DFT results

compound, theory, shortest bond from adsorbate C to surface Ir [Å], longest C-C bond length within the adsorbate [Å]
cyclo[C(CH3)CH2CH2CH2CH2] adsorbed on Ir(111), rev-vdW-DF2, 2.19, 1.54